KNaCdSnS4 in I-4, #82, gold at the cadmium position, 1 in 4 by vdW-DF-cx → net spin moment of the cell 1 μB, largest spin moment on one atom 0.286 μB
Ta2W3(101) surface in P4/mmm, #123, 12.5 Å film by EAM (force field) → surface energy 2.77 J/m²
In3Ga2As4Sb(11-20) surface in R3m, #160, 4.2 Å film by MS0 (remark: doubtful: it includes the strain energy of another functional's geometry) → surface energy 0.40 J/m²
SnHf2MoS8 in C2/m, #12, neutral sulfur monovacancy (next to 2 Hf and 1 Mo), 24-atom cell by LAK → density of states within about 0.4 eV of the Fermi level 0.325 states/eV per atom
MgI2 in P3m1, #156, selenium at the iodine position (site 3 of 6), 1 in 24 by LDA (remark: doubtful: it includes the strain energy of another functional's geometry) → substitution energy 2.16 eV
MnCo3Al4 in P4/mmm, (110) surface, 10.0 Å film by r2SCAN (remark: doubtful: it includes the strain energy of another functional's geometry) → surface energy 2.25 J/m²
Ca4Mg in I4/m, #87 by LDA → density of states within about 0.4 eV of the Fermi level 1.207 states/eV per atom
D019 WIr3 in P63/mmc, (10-11) surface, 9.7 Å film by PBEsol → surface energy 3.68 J/m²
double perovskite Ca2FeOsO6(010) surface, 5.5 Å film by PET-OMat-S (machine-learned potential) → surface energy 1.12 J/m²
MoNi2Zn(110) surface in P4/mmm, #123, 11.1 Å film by BEEF-vdW → theoretical band gap 0.00 eV
Cd5Zn3S7Se in P3m1, #156, iodine at the sulfur position (site 5 of 7), 1 in 21 by r2SCAN → lattice constant a 4.078 Å, lattice constant c 26.94 Å, mean distance from the doped site to its 4 nearest neighbours 2.943 Å, change in volume per atom 3.039 %
MoPtNi4 in F-43m, #216, neutral platinum monovacancy, 24-atom cell by r²SCAN+rVV10 → density of states within about 0.4 eV of the Fermi level 0.973 states/eV per atom
Cu12AlGe3 in Im-3m, #229 by vdW-DF3-opt2 (remark: doubtful: it includes the strain energy of another functional's geometry) → energy of mixing from Cu3Ge and Cu3Al in the Pm-3m structure 3.166 meV/atom
D022 TaAl3 in I4/mmm, Pt substituting for Al (site 2 of 2), 1 in 27 by SevenNet-0 (machine-learned potential) → substitution energy -1.89 eV
MgCd3Te4 in Pm, #6, neutral cadmium monovacancy (site 3 of 3), 32-atom cell by HSE06 → theoretical widest gap near the Fermi level 1.631 eV, theoretical gap between filled and empty levels 0.000 eV, largest spin moment on one atom 0.294 μB
Gd2Sn2O7 in Fd-3m, #227, zirconium at the gadolinium position, 1 in 8 by PBEsol → lattice constant a 10.44 Å, mean distance from the doped site to its 8 nearest neighbours 2.341 Å, change in volume per atom -0.407 %
Ba7Sr4Ca, film, in (10-10) orientation,, about 12 Å thick (on the ordered crystal's own axes), with K for the outermost Ba by PBEsol → work function 2.36 eV
In3NP2(110) surface in Cmc21, #36, 7.7 Å film by HISS → electron affinity 3.87 eV
In8P7As in Pmmm, #47, neutral phosphorus monovacancy (site 3 of 4), 32-atom cell by r2SCAN → mean outward shift of the defect site's first shell of neighbours 0.134 Å, largest shift of a host atom 0.217 Å
Mg2HfPt3(10-10) surface in P-3m1, #164, 7.9 Å film by r2SCAN → theoretical band gap 0.00 eV
Rb2LiCrI6(10-10) surface in P-3m1, #164, 6.8 Å film by r2SCAN → net magnetic moment 0.30 μB per atom
CrRuIrGa in F-43m, (110) surface, 10.5 Å film by r2SCAN (remark: not the ground state) → density of states within about 0.2 eV of the Fermi level 0.417 states/eV per atom, spin polarisation near the Fermi level 23.74 %, largest spin moment on one atom 2.964 μB
zircon-type ZrSiO4, beryllium at the silicon position, 12.5% Be by r2SCAN → lattice constant a 6.619 Å, lattice constant c 5.982 Å, mean distance from the doped site to its 4 nearest neighbours 1.616 Å, change in volume per atom -0.250 %
CaCoSb2 in P4/nmm, #129, gold at the cobalt position, 1 in 8 by r²SCAN+rVV10 → spin polarisation near the Fermi level -6.06 %, largest spin moment on one atom 1.455 μB